Relaxed structures from a DFT study of interstitial Au in GaAs (F-43m)

They can include metastable forms, forms that only their symmetry keeps from distorting, and reference structures, such as a clean host or a free molecule. Many lattices were held, and may come from another functional. Learned potentials proposed many of the starting structures, and made any amorphous part.

A supercell with the defect (108 As, 1 Au and 108 Ga atoms, charge +1), relaxed in r2SCAN:
217
Lattice="0 0 -17.0037 17.0042 0 0 0 -17.0043 0" pbc="T T T"
Ga 14.143 -8.472 -16.997
Ga 2.834 -2.842 -17.002
Ga 5.696 -0.025 -16.995
Au 0.71 -13.477 -16.297
As 7.094 -15.591 -15.588
As 12.734 -15.596 -15.589
As 4.284 -12.761 -15.594
As 9.917 -12.752 -15.586
As 1.407 -9.89 -15.596
As 7.094 -9.914 -15.583
As 12.736 -9.902 -15.585
As 4.255 -7.077 -15.583
As 9.914 -7.08 -15.587
As 15.583 -7.077 -15.589
As 1.418 -4.254 -15.586
As 7.092 -4.257 -15.587
As 12.746 -4.256 -15.586
As 4.272 -1.439 -15.583
As 9.915 -1.423 -15.586
As 15.575 -1.439 -15.589
As 1.478 -15.777 -15.524
As 15.411 -12.687 -15.543
Ga 5.699 -14.17 -14.164
Ga 11.329 -14.169 -14.17
Ga 2.807 -11.363 -14.197
Ga 8.509 -11.331 -14.164
Ga 0.001 -8.474 -14.166
Ga 5.66 -8.51 -14.171
Ga 11.323 -8.486 -14.163
Ga 2.839 -5.662 -14.164
Ga 8.496 -5.676 -14.166
Ga 14.166 -5.663 -14.166
Ga 5.688 -2.85 -14.161
Ga 0.002 -2.842 -14.17
Ga 11.324 -2.847 -14.169
Ga 8.508 -0.005 -14.166
Ga 14.135 -0.036 -14.192
Ga 14.11 -11.224 -14.057
Ga 2.954 -0.068 -14.051
Ga 16.94 -14.24 -13.996
As 9.919 -15.586 -12.751
As 4.23 -9.94 -12.773
As 7.077 -7.093 -12.754
As 9.912 -4.258 -12.751
As 15.588 -4.251 -12.751
As 12.739 -1.431 -12.751
As 15.512 -15.66 -12.697
As 4.295 -15.565 -12.709
As 1.41 -12.761 -12.72
As 12.736 -12.75 -12.735
As 7.095 -12.749 -12.747
As 9.919 -9.914 -12.748
As 15.61 -9.877 -12.71
As 1.421 -7.077 -12.749
As 12.752 -7.08 -12.749
As 4.256 -4.252 -12.748
As 1.421 -1.438 -12.732
As 7.091 -1.419 -12.749
Ga 2.84 -14.17 -11.305
Ga 8.506 -14.171 -11.33
Ga 14.144 -14.162 -11.307
Ga 0.001 -11.332 -11.306
Ga 5.661 -11.337 -11.343
Ga 11.322 -11.329 -11.319
Ga 2.833 -8.51 -11.343
Ga 8.498 -8.501 -11.334
Ga 14.164 -8.476 -11.31
Ga 0 -5.665 -11.331
Ga 5.67 -5.674 -11.334
Ga 11.333 -5.667 -11.332
Ga 2.842 -2.85 -11.316
Ga 8.504 -2.839 -11.331
Ga 14.166 -2.84 -11.335
Ga 0.009 -0.025 -11.308
Ga 5.696 -0.008 -11.308
Ga 11.33 -0.004 -11.334
As 1.416 -15.591 -9.911
As 7.099 -15.586 -9.905
As 12.74 -15.593 -9.91
As 9.914 -12.753 -9.914
As 15.583 -12.754 -9.911
As 4.257 -12.749 -9.91
As 1.421 -9.914 -9.91
As 7.078 -9.919 -9.926
As 12.752 -9.915 -9.915
As 4.25 -7.093 -9.926
As 9.916 -7.085 -9.919
As 15.588 -7.072 -9.906
As 1.417 -4.257 -9.912
As 7.085 -4.254 -9.919
As 12.75 -4.251 -9.917
As 4.255 -1.419 -9.913
As 9.919 -1.42 -9.917
As 15.581 -1.429 -9.91
Ga 5.674 -14.171 -8.498
Ga 11.328 -14.171 -8.498
Ga 17.001 -14.174 -8.496
Ga 2.839 -11.331 -8.496
Ga 8.496 -11.333 -8.508
Ga 14.165 -11.333 -8.497
Ga 0 -8.497 -8.499
Ga 5.67 -8.501 -8.506
Ga 11.332 -8.498 -8.501
Ga 2.838 -5.676 -8.508
Ga 8.503 -5.668 -8.501
Ga 14.167 -5.658 -8.493
Ga -0.001 -2.842 -8.498
Ga 5.673 -2.839 -8.5
Ga 11.336 -2.835 -8.499
Ga 2.838 -0.005 -8.496
Ga 8.512 -0.004 -8.492
Ga 14.166 -0.004 -8.5
As 4.253 -15.586 -7.085
As 9.924 -15.59 -7.08
As 15.583 -15.591 -7.088
As 1.418 -12.752 -7.087
As 7.091 -12.753 -7.09
As 12.746 -12.752 -7.09
As 4.256 -9.914 -7.085
As 9.912 -9.916 -7.093
As 15.587 -9.916 -7.086
As 1.417 -7.08 -7.09
As 7.085 -7.085 -7.088
As 12.75 -7.082 -7.086
As 4.253 -4.258 -7.092
As 9.918 -4.251 -7.086
As 15.584 -4.244 -7.08
As 1.417 -1.423 -7.089
As 7.087 -1.42 -7.085
As 12.752 -1.418 -7.083
Ga 2.834 -14.169 -5.675
Ga 8.506 -14.171 -5.676
Ga 14.157 -14.175 -5.682
Ga 0.001 -11.336 -5.676
Ga 5.685 -11.329 -5.682
Ga 11.323 -11.335 -5.681
Ga 2.841 -8.486 -5.682
Ga 8.503 -8.498 -5.672
Ga 14.166 -8.5 -5.675
Ga -0.001 -5.663 -5.677
Ga 5.672 -5.667 -5.672
Ga 11.335 -5.665 -5.669
Ga 2.835 -2.847 -5.68
Ga 8.505 -2.835 -5.668
Ga 14.169 -2.828 -5.662
Ga 5.669 -0.004 -5.674
Ga 11.342 -0.002 -5.663
Ga 17 -0.011 -5.68
As 1.415 -15.596 -4.271
As 7.094 -15.593 -4.264
As 4.269 -12.75 -4.269
As 9.914 -12.752 -4.259
As 15.574 -12.754 -4.274
As 1.419 -9.901 -4.269
As 7.09 -9.915 -4.253
As 12.737 -9.915 -4.267
As 4.255 -7.08 -4.252
As 9.918 -7.082 -4.254
As 15.58 -7.074 -4.266
As 1.418 -4.255 -4.258
As 7.087 -4.251 -4.254
As 12.751 -4.248 -4.253
As 4.253 -1.431 -4.265
As 9.921 -1.418 -4.252
As 12.757 -15.587 -4.248
As 15.587 -1.412 -4.247
Ga 5.697 -14.162 -2.86
Ga 16.996 -14.174 -2.88
Ga 14.133 -11.355 -2.871
Ga 2.948 -11.223 -2.895
Ga 0.007 -8.472 -2.861
Ga 2.811 -0.036 -2.87
Ga 14.181 -16.993 -2.823
Ga 11.323 -14.175 -2.847
Ga 8.508 -11.333 -2.839
Ga 5.694 -8.476 -2.841
Ga 11.329 -8.5 -2.839
Ga 2.838 -5.663 -2.838
Ga 8.511 -5.658 -2.837
Ga 14.165 -5.665 -2.839
Ga 5.669 -2.84 -2.838
Ga 11.342 -2.828 -2.835
Ga 17 -2.848 -2.846
Ga 8.505 -0.004 -2.838
As 1.461 -12.685 -1.596
As 4.307 -15.661 -1.492
As 15.509 -9.857 -1.495
As 9.917 -15.591 -1.421
As 15.608 -15.568 -1.397
As 7.094 -12.754 -1.421
As 12.731 -12.754 -1.43
As 4.294 -9.877 -1.394
As 9.919 -9.917 -1.417
As 1.415 -7.077 -1.422
As 7.098 -7.072 -1.416
As 12.739 -7.074 -1.424
As 4.253 -4.251 -1.416
As 15.583 -4.253 -1.421
As 9.924 -4.244 -1.42
As 1.415 -1.439 -1.428
As 7.094 -1.429 -1.423
As 12.757 -1.412 -1.417
Ga 3.009 -14.239 -0.065
Ga 16.932 -11.163 -0.073
Ga 8.509 -14.174 -0.003
Ga 14.125 -14.174 -0.008
Ga 5.699 -11.332 0
Ga 11.329 -11.336 0.001
Ga 2.838 -8.474 0.001
Ga 8.506 -8.497 0
Ga 5.673 -5.665 0
Ga 11.327 -5.663 -0.001
Ga 17.001 -5.663 -0.004
Ga 8.506 -2.842 0
Ga 14.158 -2.848 -0.004
Ga 11.324 -0.011 -0.004
Ga 16.999 -0.048 -0.005
